Crystal; Space group; System; Functional; Remark; Minimum acoustic wave modulus ρv_min² (8.8% strain in tension) [GPa]
cubic metallic rhodium (Rh); Fm-3m; under uniaxial tension along [221], all other stress components relaxed; r²SCAN; past the first instability in r2SCAN; 13.4